crystal & symmetry & theory & remark & result \\
\hline
Ti2ZnN & Cmcm & r2SCAN & - & modulus of elasticity in shear 111 GPa; Young's modulus (Y) 272 GPa; Poisson ratio 0.22; ρ$_{calc}$ 5.78 g/cm3; bulk modulus B 163 GPa; universal anisotropy index A^U 0.15 \\
Rb$_{3}$KAg$_{2}$As$_{2}$ & Pm, #6 & HSE06 & - & calculated VBM–CBM gap 1.8 eV \\
Nb$_{2}$Ni$_{3}$Si Laves phase & - & r2SCAN & - & width of the hyperbolic region 0.00 eV; interband ε$_{2}$ averaged over 800–2500 nm 48 \\
ErTmH2I4 & P-6m2 & HSE06 & 4f levels left out & calculated VBM–CBM gap 3.7 eV \\